monoclinic hafnium oxide, Mg–Ti defect pair (MgHf–TiHf), μ_tot(q = 0) = 0 μB, μ_tot(q = -1) = 1 μB, q = 0 in a metastable atomic configuration by DD-r2SCAN (remark: may be a broken-symmetry spin state; one charge is never the lowest (negative U); the carrier changes its orbital on the way; the host also self-traps holes; from an extrapolated curve; such barriers missed their lab check, and real ones can be far lower) → classical barrier for hole capture at charge state -1 (configuration-coordinate diagram) 0.00 eV, nonradiative hole capture barrier in the Marcus approximation, charge state -1 before capture 0.00 eV
4H-SiC [P63mc], interstitial Ru, net spin 1 μB at charge +1 and 0 μB at charge 0, in a metastable form at charge +1 by HISS (remark: one charge is never the lowest (negative U); from an extrapolated curve; such barriers missed their lab check, and real ones can be far lower) → classical barrier for hole capture at charge state 0 (configuration-coordinate diagram) 1.78 eV